DFT results

PBEsol predicts that a (110) slab of LaPdGa<sub>4</sub> (Cmcm, orthorhombic) (4.2 Å film) has a mean distance to the nearest neighbour of 2.578 Å, a distance between the film's outermost nuclei of 2.620 Å and a shortest distance between two atoms of 2.484 Å.

HSE06 gives a (100) slab of MgCd<sub>2</sub>SSe<sub>2</sub> (Cmc2<sub>1</sub>, orthorhombic) (6.3 Å film) a mean distance to the nearest neighbour of 2.543 Å, a distance between the film's outermost nuclei of 4.413 Å and a shortest distance between two atoms of 2.500 Å.

r2SCAN gives the (11-20) surface of Ti2Ni3Si4 (P-3m1) (5.7 Å film) a mean distance to the nearest neighbour of 2.305 Å, a distance between the film's outermost nuclei of 4.061 Å and a shortest distance between two atoms of 2.264 Å.

r2SCAN predicts that a (100) slab of Ag<sub>3</sub>Te (I4/mmm, tetragonal) (8.5 Å film) has a mean distance to the nearest neighbour of 2.796 Å, a distance between the film's outermost nuclei of 7.468 Å and a shortest distance between two atoms of 2.700 Å.

r2SCAN predicts that a (100) slab of TiPtAuCu (I-4m2, tetragonal) (9.7 Å film) has a mean distance to the nearest neighbour of 2.669 Å, a distance between the film's outermost nuclei of 8.066 Å and a shortest distance between two atoms of 2.569 Å.

r2SCAN predicts that the (110) surface of ScPd2Pb (Fm-3m) (4.7 Å film) has a mean distance to the nearest neighbour of 2.693 Å, a distance between the film's outermost nuclei of 2.900 Å and a shortest distance between two atoms of 2.627 Å.

r2SCAN gives the (110) surface of VMnAl2 (F-43m) (16.6 Å film) (remark: doubtful) a mean distance to the nearest neighbour of 2.534 Å, a distance between the film's outermost nuclei of 15.56 Å and a shortest distance between two atoms of 2.511 Å.

r2SCAN predicts that the (110) surface of Mg5Au4Ge (P4/mmm) (9.2 Å film) has a mean distance to the nearest neighbour of 2.794 Å, a distance between the film's outermost nuclei of 7.156 Å and a shortest distance between two atoms of 2.735 Å.

r2SCAN gives a (010) slab of La<sub>5</sub>CoAu<sub>2</sub> (Pbam, orthorhombic) (6.2 Å film) a mean distance to the nearest neighbour of 2.856 Å, a distance between the film's outermost nuclei of 4.941 Å and a shortest distance between two atoms of 2.683 Å.

r2SCAN gives a (311) slab of IrSn<sub>2</sub> (Fm-3m, cubic) (7.7 Å film) a mean distance to the nearest neighbour of 2.652 Å, a distance between the film's outermost nuclei of 6.613 Å and a shortest distance between two atoms of 2.608 Å.

PBEsol predicts that a (100) slab of FeCo<sub>4</sub>Ni<sub>8</sub> (C2/m, monoclinic) (11.6 Å film) has a mean distance to the nearest neighbour of 2.393 Å, a distance between the film's outermost nuclei of 11.05 Å and a shortest distance between two atoms of 2.337 Å.

PBEsol gives a thin (100)-oriented layer of TiGeO<sub>4</sub> (about 9 Å thick (on the ordered crystal's own axes), with Sn for the outermost Ti) a mean distance to the nearest neighbour of 1.884 Å, a height between the outermost atoms of 8.611 Å and a distance from a replaced site to the nearest atom of the rest of the film of 1.948 Å.

r2SCAN predicts that the (010) surface of NiAgIn2 (Imm2) (10.8 Å film) has a mean distance to the nearest neighbour of 2.638 Å, a distance between the film's outermost nuclei of 9.016 Å and a shortest distance between two atoms of 2.565 Å.

PBEsol predicts that a (101) film of VPd3Cu2 (about 13 Å thick ({301} on the underlying tetragonal axes), with Ag for the outermost Cu) has a mean distance to the nearest neighbour of 2.576 Å, a height between the outermost atoms of 12.80 Å and a distance from a replaced site to the nearest atom of the rest of the film of 2.737 Å.

r2SCAN predicts that a (010) slab of MgZn<sub>3</sub>O<sub>4</sub> (P2<sub>1</sub>/m, monoclinic) (7.5 Å film) has a mean distance to the nearest neighbour of 2.039 Å, a distance between the film's outermost nuclei of 5.948 Å and a shortest distance between two atoms of 1.987 Å.

PBEsol gives the (001) surface of LaFeSi2 (Cmcm) (6.0 Å film) a mean distance to the nearest neighbour of 2.469 Å, a distance between the film's outermost nuclei of 4.247 Å and a shortest distance between two atoms of 2.206 Å.